DFT results

DFT (r2SCAN) gives tetragonal K$_3$MoH$_8$ in #121 a hole eff. mass (ab plane) of 44 m_0 and an effective hole mass along the crystallographic c axis of 26 m_0. r2SCAN+rVV10 gives trigonal BaGaAs in #156 a hole eff. mass (ab plane) of 0.30 m_0 and an effective hole mass along the crystallographic c axis of 0.47 m_0. r2SCAN+U gives monoclinic MnNbO$_3$F in #11 an effective mass of holes in the b direction of 5.3 m_0. r2SCAN+U predicts that monoclinic PbCo(SeO$_4$)$_2$ in #12 has an effective mass of holes at 14° to the ab-plane normal of 4.9 m_0, an effective mass of holes in the b direction of 15 m_0 and an effective hole mass along a direction 14° from the a axis of 41 m_0. r2SCAN+rVV10 gives monoclinic Sr$_2$Se$_3$ in #15 an effective mass of holes at 19° to the bc-plane normal of 0.65 m_0, an effective mass of holes in the b direction of 1.5 m_0 and a hole effective mass m$_h$* at 19° from [001] of 3.4 m_0. DFT (r2SCAN) gives trigonal RaTiTeO$_6$ in #163 a hole eff. mass (ab plane) of 2.4 m_0 and an effective hole mass along the crystallographic c axis of 1.2 m_0. r2SCAN+rVV10 gives orthorhombic Ba$_2$BiInSe$_5$ in #36 a hole effective mass along a of 0.58 m_0, an effective hole mass along the crystallographic c axis of 0.65 m_0 and an effective mass of holes in the b direction of 3.3 m_0. r2SCAN+rVV10 predicts that BiSb3Te6 in P21/m has a hole effective mass along a of 0.28 m_0, an effective mass of holes in the b direction of 0.31 m_0 and a hole effective mass perpendicular to the ab plane of 2.0 m_0. DFT (r2SCAN) gives monoclinic MgMn$_2$S$_4$ in #10 a hole mass 21° off [101] of 0.84 m_0, an effective mass of holes in the b direction of 1.1 m_0 and an effective hole mass along a direction 22° from the a axis of 2.5 m_0. DFT (r2SCAN) predicts that Sr3BiO3Cl3 in Pnma has an effective hole mass along the crystallographic c axis of 10 m_0, an effective mass of holes in the b direction of 13 m_0 and a hole effective mass along a of 24 m_0. r2SCAN+rVV10 gives trigonal SrInAs in #156 a hole eff. mass (ab plane) of 0.67 m_0 and an effective hole mass along the crystallographic c axis of 0.13 m_0. r2SCAN+U predicts that monoclinic Li$_3$W(PO$_4$)$_2$ in #12 has an effective mass of holes at 3° to the bc-plane normal of 18 m_0 and an effective mass of holes in the b direction of 18 m_0. r2SCAN+rVV10 predicts that triclinic C$_{28}$H$_{38}$Cl$_2$Cu$_2$N$_2$P$_2$PtS$_2$ in #2 has a hole mass 17° off [111] of 1.4 m_0, a hole mass 19° off [1−10] of 3.0 m_0 and a hole effective mass m$_h$* at 18° from [001] of 43 m_0. r2SCAN+rVV10 predicts that Cs3CuBr5 in Ibam has an effective hole mass along the crystallographic c axis of 2.3 m_0, an effective mass of holes in the b direction of 2.4 m_0 and a hole effective mass along a of 7.1 m_0. DFT (r2SCAN) gives orthorhombic AgCrZrS$_4$ in #74 a hole effective mass along a of 0.91 m_0, an effective hole mass along the crystallographic c axis of 1.0 m_0 and an effective mass of holes in the b direction of 1.1 m_0. r2SCAN+rVV10 gives monoclinic MnGeS$_4$ in #12 an effective mass of holes at 2° to the bc-plane normal of 0.34 m_0, an effective mass of holes in the b direction of 3.1 m_0 and a hole effective mass m$_h$* at 2° from [001] of 3.9 m_0. r2SCAN+rVV10 predicts that triclinic PbMgGe$_2$Cl$_8$ in #2 has a hole mass 22° off [01−1] of 1.3 m_0, a hole mass 24° off [101] of 2.5 m_0 and a hole mass 13° off [1−1−1] of 4.8 m_0. DFT (r2SCAN) predicts that Bi4MgO9 in P2/c has an effective mass of holes in the b direction of 1.8 m_0, an effective hole mass along a direction 11° from the a axis of 2.1 m_0 and an effective mass of holes at 11° to the ab-plane normal of 9.6 m_0. r2SCAN+U predicts that trigonal NaZnCrCl$_6$ in #163 has a hole eff. mass (ab plane) of 6.6 m_0 and an effective hole mass along the crystallographic c axis of 4.3 m_0. r2SCAN+U predicts that trigonal Mn$_2$SnF$_6$ in #162 has a hole eff. mass (ab plane) of 7.8 m_0 and an effective hole mass along the crystallographic c axis of 6.0 m_0. r2SCAN+rVV10 gives Pb2Br3Cl in C2/m a hole effective mass m$_h$* at 12° from [001] of 2.6 m_0, an effective mass of holes in the b direction of 3.0 m_0 and an effective mass of holes at 12° to the bc-plane normal of 7.2 m_0. DFT (r2SCAN) predicts that monoclinic MnTiVSe$_2$S$_2$ in #8 has an effective mass of holes in the b direction of 1.8 m_0, an effective mass of holes at 10° to the ab-plane normal of 4.1 m_0 and an effective hole mass along a direction 10° from the a axis of 14 m_0. r2SCAN+U gives monoclinic NiTcO$_5$ in #15 an effective hole mass along the crystallographic c axis of 0.80 m_0 and an effective mass of holes normal to the (100) plane of 36 m_0. DFT (r2SCAN) predicts that orthorhombic Ba$_2$PtO$_3$ in #71 has an effective mass of holes in the b direction of 0.82 m_0 and a hole effective mass along a of 2.0 m_0.